Calculated properties

According to transition-state theory on ωB97M-V//r2SCAN+rVV10, the reaction C8H17S* → C8H16 + SH* at a full inhibitor layer of 1-octanethiol (bound by OctSH + OH* → C8H17S* + H2O; 4.5 per nm²) on a-Al2O3 (7.2 OH/nm²) (lateral cell area: 1.11 nm²) (remark: r2SCAN+rVV10 missed its lab check on layers' densities and losses; one patch of a glass that a learned potential made; the loss may only thin the layer; the slab has a lower form; with estimated vibrations) has a log10 of the net rate per site in s⁻¹, ignoring competing reactions (150 °C) of -12.8, a log10 of the net rate per site in s⁻¹, ignoring competing reactions (250 °C) of -7.8, a log10 of the net rate per site in s⁻¹, ignoring competing reactions (350 °C) of -4.3 and a log10 of the net rate per site in s⁻¹, ignoring competing reactions (450 °C) of -1.8. At the optB86b-vdW on r2SCAN geometries level, solute Si atoms in Zr (P63/mmc) (remark: the same calculation in r2SCAN missed its lab check) shows an equilibrium activation energy of diffusion as an interstitial, from its most stable site of 1.88 eV. At the DFT-PBEsol level, the Σ3 (11-1)/(-1-15) asymmetric tilt boundary with a [1-10] tilt axis in diamond-structured Ge (remark: not checked against measurements; may depend on the cell's size) shows a grain boundary energy of 0.523 J/m². At the r2SCAN+rVV10//rev-vdW-DF2 level, scission of surface-bound RhCl(PF3)2 into surface-bound RhCl(PF3) and PF3 on the Al/Rh termination of RhAl(110) (remark: this method puts whole depositions too far uphill) shows a reaction energy (each species adsorbed separately) of -1.07 eV. According to harmonic transition-state theory on r2SCAN+rVV10//rev-vdW-DF2, the dissociation step *Mo(CO)(NO) → *Mo(NO) + *CO on the (111) facet of Mo (remark: the same calculation in rev-vdW-DF2 missed its lab check on barriers) has a log10 of the forward rate constant in s⁻¹ (200 °C) of 6.1, a log10 of the forward rate constant in s⁻¹ (300 °C) of 7.3, a log10 of the forward rate constant in s⁻¹ (400 °C) of 8.1 and a log10 of the backward rate constant in s⁻¹ (300 °C, per site at unit coverages) of 9.3. According to ωB97M-V//ωB97X-D3(BJ), the electron-impact fragmentation of TiF3(NH3) gas into the cation TiF2(NH3)⁺ and the atomic anion F⁻ (remark: not checked against measurements) has a thermochemical threshold energy at 0 K of 9.21 eV. According to HSE06 on r2SCAN geometries, an O atom (bonded to 3 Zn; 3.50 Å from the defect) at an O vacancy holding one H (charge -1; as H on metal; the missing O was bonded to 4 Zn; nearest metals Zn at 1.1 Å, Zn at 1.6 Å, Zn at 2.2 Å, Zn at 3.2 Å and Zn at 3.3 Å) in amorphous multicomponent oxide with In, Ga and Zn cations in a mole ratio of 1:1:4 (remark: such values missed their lab check; a learned potential made the glass; metals trap two of the electrons, and in HSE06 such forms are almost never as stable as charge +1; includes a lasting rearrangement of the glass) has a quadrupole coupling C_Q of ¹⁷O of 4.36 MHz. At the r2SCAN+rVV10 level, La-substituted wurtzite AlN (8.33% cation-site substitution) ((0001) epitaxial film, biaxial strain of +2%, alloy modelled by one Al44La4N48 SQS, spatially uniform P reversal passing through hexagonal BN-like layers) (remark: this method missed its lab check; real films switch at far lower fields) shows an intrinsic coercive field from the path's steepest slope (forward) of 28.0 MV/cm and an intrinsic coercive field from the path's steepest slope (backward) of 27.5 MV/cm. At the ωB97M-V/SMD//B3LYP-D4 level, Si-O hydrolysis in Si(NHSiH3)(OSiH3)(OH)-OSiH3 (SiON cluster model, aqueous, H3PO4-assisted) (with 3 extra explicit water molecules and 1 M etchant, via an associative route) (remark: this method missed its lab check) shows a Gibbs energy barrier at 25 °C (largest rise from the reactants or any minimum reached first) of 79.0 kJ/mol, a log10 of the Eyring rate per bond in s⁻¹ (25 °C, 1 mol/L of etchant) of -1.1 and a log10 of the second-order Eyring rate constant per bond in L mol⁻¹ s⁻¹ (25 °C, dilute limit) of -1.1. According to r2SCAN+rVV10, the reaction HfCl4 → HfCl3* + Cl* at a full inhibitor layer of 3-hexyne (bound by hexyne → C6H9* + ½ H2; 3.2 per nm²) on clean (0001) surface of ruthenium (lateral cell area: 1.57 nm²) (remark: not checked against measurements; an unconfirmed saddle) has a transition-state energy (relative to the separated reactants) of 0.48 eV, an activation barrier (from the adsorbed state) of 0.96 eV and a shift of the transition-state energy by the inhibitor (inhibited less uninhibited surface, each at its best site) of 3.29 eV. According to r2SCAN+rVV10, a free-standing (100) film of 8 cation layers cut from tetragonal (P42/nmc) HfO2 (indexed on a 3.6 × 3.6 × 5.2 Å cell, with 1 H2O taken up on each face per 37 Å² cell) (remark: not checked against measurements; it may have no barrier to the lower form; only metastable) has a surface stress along the cell's 5.16 Å edge (positive if tensile) of -0.12 N/m, a surface stress perpendicular to the cell's 5.16 Å edge (positive if tensile) of 1.79 N/m and a magnitude of the shear surface stress along the cell's 5.16 Å edge of 0.41 N/m. According to LAK on r2SCAN geometries, an O atom (bonded to 3 Ga; 3.76 Å from the defect) at interstitial H (charge -1; as a hydroxyl; nearest metals Zn at 2.4 Å, Ga at 2.5 Å, Zn at 2.6 Å, Ga at 2.7 Å and Zn at 2.7 Å) in amorphous In-Ga-Zn oxide (In:Ga:Zn = 1:2:1) (remark: such values missed their lab check; a learned potential made the glass; it may ionize in a larger cell; metals trap two of the electrons, and in HSE06 such forms are almost never as stable as charge +1) has a quadrupole coupling C_Q of ¹⁷O of 4.37 MHz. According to RPBE, a substitutional C impurity at the N site (C_N) in θ-TaN (P-6m2) (remark: not checked against measurements) has a relaxation volume of 1.5 Å³, a slope of the formation energy with tensile biaxial strain in the (001) plane of -63 meV/% and a slope of the formation energy with tensile strain under uniaxial stress along [100] of -22 meV/%. At the ωB97X-D3(BJ) level, the gas-phase oxidative addition of SiH4 to Rh(Me-amd)(CO)2 to give RhH(Me-amd)(SiH3)(CO)2 (Me-amd: N,N'-dimethylacetamidinate) shows a reaction entropy at 298 K and 1 bar of -135.5 J/(mol K) and a zero-point contribution to the reaction enthalpy of 6.0 kJ/mol. At the transition-state theory on optB88-vdW//r2SCAN+rVV10 level, the reaction [C2H3O2]* + HfCp2Me2 → Me* + [C2H3O2]Hf(C5H5)2Me (HfCp2Me2 = bis(cyclopentadienyl)dimethylhafnium) at a full inhibitor layer of acetic acid (bound by AcOH + OH* → C2H3O2* + H2O; 3.4 per nm²) on amorphous SiO2 with 4.1 OH per nm² (1.45 nm² cell, gas at 10 Pa) (remark: not checked against measurements; one patch of a glass that a learned potential made; the separated products may be too high; the slab has a lower form; with estimated vibrations) shows a Arrhenius activation energy of desorption of the gaseous product (250 °C) of 0.96 eV and a log10 of the rate constant of desorption of the gaseous product in s⁻¹ (250 °C) of 9.7. At the DFT-HSE06 level, the H-vacancy pair (H_i–V_O) in c-In2O3 (N↑ − N↓ equivalent to 0 μB at q = +3 and 1 μB at q = +2) (remark: one charge is never the lowest (negative U); the pair isn't bound at some charges; from an extrapolated curve; such barriers missed their lab check, and real ones can be far lower) shows a classical capture barrier from the configuration-coordinate curves (electron capture at charge +3) of 0.00 eV and a Marcus capture barrier (electron capture at charge +3) of 0.00 eV.